Simulation summary

| crystal | space group | system | method | remark | minimum Re–S interatomic distance in charge state +5 [Å] | off-centre displacement of the Re atom at charge +5 [Å] | minimum Re–S interatomic distance in charge state +4 [Å] | off-centre displacement of the Re atom at charge +4 [Å] | minimum Re–S interatomic distance in charge state +3 [Å] | off-centre displacement of the Re atom at charge +3 [Å] |
|---|---|---|---|---|---|---|---|---|---|---|
| stibnite Sb2S3 | Pnma, no. 62 | Re substitutional on Sb, 4c site, 6-fold coordinated by sulfur, average site–S distance 2.84 Å | r2SCAN+rVV10 | this charge state isn't settled | 2.23 | 0.31 | 2.33 | 0.31 | 2.39 | 0.33 |